DFT results

Calculations on a Ge substitutional on Al in α-aluminum fluoride [#167] with G₀W₀@r2SCAN + r2SCAN relaxation energies (remark: the host's gap may be too narrow; not converged with the cell's size; not checked against measurements) yield a transition level above valence band (+1/-1) of 8.48 eV. Calculations on CO* → C* + O* on Rh(211) with harmonic transition-state theory on r2SCAN+rVV10//rev-vdW-DF2 (remark: the same calculation in rev-vdW-DF2 missed its lab check on barriers; the slab's lower magnetic state isn't used) yield a log10 of the forward rate constant in s⁻¹ (200 °C) of -5.5, a log10 of the forward rate constant in s⁻¹ (300 °C) of -2.5, a log10 of the forward rate constant in s⁻¹ (400 °C) of -0.4, a log10 of the backward rate constant in s⁻¹ (300 °C, per site at unit coverages) of 1.0 and a log10 of the reaction probability per collision from the gas (300 °C) of 0.0. With PBEsol on HSE06 geometries, we obtain for Ti on Zr's site in monoclinic ZrO2 [P21/c] (charge +1, spin 1/2, about C1 symmetry, nucleus: O with 3 Zr at 2.05 to 2.14 Å, 2.74 Å from the atom with the most spin) (remark: a lower, rearranged state exists) an isotropic ¹⁷O hyperfine coupling a of -2.03 MHz, an axial ¹⁷O hyperfine coupling b (A∥ = a + 2b) of -7.35 MHz, a quadrupole coupling eQVzz/h of ¹⁷O of -0.10 MHz and a net spin on the atom (in its Voronoi cell) of 0.046 electrons. Calculations on the reaction [C6H6N]* + HfI4 → I* + [C6H6N]HfI3 at a full inhibitor layer of aniline (bound by aniline + OH* → C6H6N* + H2O; 4.2 per nm²), less one molecule per cell, on a-HfO2 with a surface OH coverage of 6.7 per nm² (at a gas pressure of 10 Pa, in a 1.19 nm² simulation cell) with transition-state theory on optB88-vdW//r2SCAN+rVV10 (remark: not checked against measurements; from a constrained structure, not a true saddle; one patch of a glass that a learned potential made; the constraint may raise the top; with estimated vibrations) yield a Arrhenius activation energy of the reaction from the adsorbed state (250 °C) of 0.84 eV, a log10 of the rate constant of the reaction from the adsorbed state in s⁻¹ (250 °C) of 4.2 and a log10 of the reaction probability per collision (250 °C) of -6.3. Calculations on the reaction Al* + 3 F* + TMEDA(g) → Al vacancy + AlF3(TMEDA)(g) (TMEDA = tetramethylethylenediamine) at a top Al atom (originally bonded to 3 F and 3 O) on fluorinated α-Al2O3 (0001) surface with an F coverage of 10.2 nm⁻² (rebuilt surface, 1.37 nm² simulation cell) with ωB97M-V//r2SCAN+rVV10 (remark: not checked against measurements; the starting site has a lower form; the surface has many rebuilt forms, and lower ones may exist) yield an overall reaction energy per atom removed of 2.34 eV. With LDA on r2SCAN geometries, we obtain for the antiphase domain boundary on (110) in cubic InAs (indium arsenide) [#216] (after in-plane translation away from the ideal configuration, under 2% in-plane biaxial compression) (remark: not checked against measurements) a fault energy of 393 mJ/m². Calculations on a top Y atom (originally bonded to 3 O and 3 F) carrying 2 acac (the surface has 2 F fewer) on fluorinated bixbyite Y2O3(111), F areal density 3.1 × 10¹⁴ cm⁻² (cell area 1.94 nm²) with r2SCAN+rVV10 (remark: a state may be metastable) yield a Bader charge of the Y atom of 2.22 e, a total Bader charge of the ligands of -1.67 e, an outward displacement of the Y atom of 0.07 Å, a length of the Y atom's shortest bond to the surface of 2.16 Å and a number of the Y atom's remaining bonds to the surface of 3. With r2SCAN ΔSCF, we obtain for an O atom (of a hydroxyl; neighbours Zn at 1.96 Å (which has 4 O), Zn at 2.02 Å (4 O), In at 2.52 Å (5 O); H at 0.963 Å; 0.96 Å from the defect) at interstitial H (charge +1; as a hydroxyl; nearest metals Zn at 2.6 Å, Zn at 2.6 Å and In at 3.1 Å) in amorphous InGaZnO4 of low density (4.75 g/cm³) (remark: a learned potential made the glass; without the cell's charged background, about 0.2 eV higher per unit of positive charge) a core-level O 1s binding-energy shift (relative to its element's mean in the defect-free film) of 2.17 eV. With ωB97M-V//r2SCAN+rVV10 with a CCSD(T) cluster correction, we obtain for the reaction N-SiH2Cl* + N2H4 → N-SiH2(NHNH2)* + HCl (co-reactant's ligand exchange; following N-H* + SiH2Cl2 → N-SiH2Cl* + HCl; the grafted Si is bonded to one NH of the surface) on β-Si3N4(0001) surface with 6.0 NH2/nm² and 6.0 NH/nm² (surface supercell of 1.50 nm²) (remark: r2SCAN+rVV10 missed its lab check on barriers) an activation barrier (from the adsorbed state) of 0.59 eV and a transition-state energy (relative to the separated reactants) of 0.14 eV. Calculations on CF3* → CF2* + F* on Ir(111) with RPBE//rev-vdW-DF2 (remark: not checked against measurements) yield a reaction energy (each species adsorbed separately) of 0.22 eV. With r²SCAN, we obtain for S on Si's site in zinc-blende SiGe [F-43m] (an ordered alloy, in its lowest form at each charge) (remark: not checked against measurements) an isotropic principal value of the elastic dipole (positive if it expands the crystal) (charge +1, Fermi level at the valence band top) of 2.5 eV. Calculations on the gas-phase reaction AlH2(EtCp) → AlH + cyclo[C(CH2CH3)CHCH2CHCH] with r2SCAN-D4//PBE0-D3(BJ) (remark: the same calculation in ωB97M-V missed its lab check on main-group barriers; the saddle lies below the separated products; a bond opens before this saddle, over an unknown barrier) yield an activation enthalpy at 298 K (one step) of 190.5 kJ/mol.